Computed values

O vacancy with added SH near the a-HfO2/a-In2O3 interface, 0.6 Å deep in a-In2O3, measured from interface 1 by TASK (remark: one site in one model; one charge is only metastable; the glass itself may hold the carrier; the passivant doesn't stay bonded at the defect; includes a wider rearrangement of the stack; its depth differs with its charge; the same calculation in HSE06 missed its lab check) => transition level above valence band of amorphous In2O3 (+4/+3) -0.09 eV